Formula & System & Functional & Remark & Enthalpy at 298 K relative to the separated reactants [kJ/mol] \\
\hline
an intermediate of the gas-phase ligand exchange MoH2(EtCp)2 + AlH3 → MoH3(EtCp) + AlH2(EtCp) & singlet, with both the old and the new bonds & ωB97M-V//ωB97X-D3(BJ) & not checked against measurements & 10.2 \\